Computed values

hexagonal Ti4InN2S (P-6m2), under biaxial strain of -2.4% in the (11-20) plane by r²SCAN => near-Fermi-level density of states (DOS, window half-width ≈ 0.2 eV) 0.504 states/eV per atom, strain energy 16.98 meV/atom, mean in-plane stress (negative in compression) -8.827 GPa
orthorhombic Sn5Se2Te3 (Immm), at the lattice parameters of Pb5Se2Te3 by HSE => calculated direct gap Eg,dir 0.244 eV